DFT results

When L12 TiCo$_{3}$ (Pm-3m, No. 221) (u: 7.3, double counting: fixed, kelvin: 600) is calculated with PBEsol+DMFT at 600 K with U = 7.3 eV and a fixed double counting, the magnetic-ion share of the DMFT DOS at the gap edge where that share is smaller (0 if gapless or if a wide band sets the gap) is 0.0 %.

When strontium carbonate (SrCO$_{3}$) (R3m, No. 160) is calculated with QSGW, the QSGW direct band gap is 9.63 eV.

When CoMnS$_{2}$ (Pna2$_{1}$, No. 33) is calculated with r2SCAN+rVV10, the density ρ is 3.83 g/cm^3, the energy above the convex hull of competing phases is 19 meV per atom and the atomization energy per atom is 4.43 eV/atom.

When Li$_{4}$ZnF$_{6}$ (R3, No. 146) is calculated with r²SCAN, the atomic volume is 9.2 Å^3/atom.

When KAlTe$_{2}$ (P2$_{1}$/c, No. 14) is calculated with r2SCAN+rVV10, the E$_{form}$ is -0.93 eV/atom.

When L10 iron palladium is calculated with r²SCAN, the density ρ is 9.84 g/cm^3, the energy above the convex hull of competing phases is 3 meV per atom, the atomization energy per atom is 4.50 eV/atom and the D(E$_{F}$) is 0.61 per eV per atom.

When HfTa$_{2}$O$_{7}$ (P2$_{1}$, No. 4) (spin-unpolarized) is calculated with HSE, the E$_{form}$ is -3.13 eV/atom.

We ran r2SCAN+D4 on P$_{4}$S$_{14}$ (P-1, No. 2) and found that its net magnetic moment μ is 0.00 μ_B/atom.

When YAgSe$_{2}$ (P2$_{1}$2$_{1}$2$_{1}$, No. 19) is calculated with r²SCAN, the theoretical bandgap energy is 1.58 eV.

When MgRuGe (P4/nmm, No. 129) is calculated with r²SCAN, the E$_{form}$ is -0.37 eV/atom.

When LaC4 (Pbam) is calculated with GGA-PBE, the E$_{form}$ is 0.07 eV/atom.

As measured, TlMnCl3 (phase not stated) has a density of 4.76 g/cm³ (immersion in toluene). We ran r2SCAN+U on cubic thallium manganese trichloride and found that its density ρ is 4.78 g/cm^3.

We ran r²SCAN on ZrNi$_{4}$Hg (F-43m, No. 216) and found that its atomic volume is 13.3 Å^3/atom.

We ran HSE on K$_{2}$CuAuCl$_{6}$ (I4/mmm, No. 139) and found that its theoretical bandgap energy is 0.51 eV.

When TlMn4AsS3 (Amm2) is calculated with r²SCAN, the density ρ is 4.40 g/cm^3, the energy above the convex hull of competing phases is 66 meV per atom and the atomization energy per atom is 3.75 eV/atom.

Measurements on VI3 (phase not stated) find a formation enthalpy of -64.7 kcal/mol, or -0.701 eV/atom (298 K). When vanadium(III) iodide (VI$_{3}$) (P6$_{3}$/mcm, No. 193) is calculated with r2SCAN+rVV10, the E$_{form}$ is -0.69 eV/atom.